Calculations on Sc2Pd2Ge (C2/c) with PET-OMat-S (machine-learned potential) yield a volume per atom of 18.0 Å³/atom. With MACE-MPA-0+D3(BJ) (machine-learned potential), we obtain for Zn2In4SeS7 (Pm) a volume per atom of 23.2 Å³/atom. Calculations on CsBrF (I4/mmm) with PBEsol yield a volume per atom of 29.9 Å³/atom. Calculations on Mg4Cd5HgTe10 (C222) with r²SCAN yield a volume per atom of 34.7 Å³/atom. Calculations on Ba2SrCa (F-43m) with PET-MAD-S 1.6 (machine-learned potential) yield a volume per atom of 55.4 Å³/atom. Calculations on RaSb2O6 (C2/m) with r²SCAN yield a volume per atom of 16.4 Å³/atom. Calculations on Y5PtS4 (I4/mmm) with r²SCAN yield a volume per atom of 22.0 Å³/atom. Calculations on Ca2GdYLi4Pb4 (C2/m) with r²SCAN yield a volume per atom of 25.2 Å³/atom. With SevenNet-0 (machine-learned potential), we obtain for ZnOsF6 (P3) a volume per atom of 14.0 Å³/atom. Calculations on ScSnO2 (R-3m) with MACE-MPA-0 (machine-learned potential) yield a volume per atom of 15.1 Å³/atom. Calculations on Rb2PbCd2Se4 (C2/m) with PBEsol yield a volume per atom of 30.4 Å³/atom. With r²SCAN, we obtain for MgHgZnTe3 (Cm) a volume per atom of 32.5 Å³/atom. With rVV10, we obtain for Ta2CrS5Se (Cm) a volume per atom of 19.8 Å³/atom. With PET-MAD-S 1.6 (machine-learned potential), we obtain for Ti6CuGa2 (P-62m) a volume per atom of 16.1 Å³/atom. Calculations on AgHg2InS4 (I-42m) with mBEEF yield a volume per atom of 25.6 Å³/atom. Calculations on Ca4Co4B3C (I4mm) with PBEsol yield a volume per atom of 16.2 Å³/atom. Calculations on GdNiGa (P-62m) with SevenNet-0 (machine-learned potential) yield a volume per atom of 18.3 Å³/atom. Calculations on GeCSi6 (Cmm2) with r²SCAN yield a volume per atom of 18.8 Å³/atom. With HSE06, we obtain for FrRb4H5 (Immm) a volume per atom of 28.9 Å³/atom. With PET-OMat-S (machine-learned potential), we obtain for Be3Mn4Si3O12Se (P-43n) (remark: not the ground state) a volume per atom of 13.1 Å³/atom. Calculations on CdSrCa3O5 (Cm) with PBEsol yield a volume per atom of 14.1 Å³/atom. Calculations on Mn4AlC2As (P-6m2) with PBEsol yield a volume per atom of 10.7 Å³/atom. Calculations on FeAsTe (P21/c) with r²SCAN yield a volume per atom of 17.9 Å³/atom. Calculations on Cs2CdSnTe4 (I-42m) with PBEsol yield a volume per atom of 37.9 Å³/atom.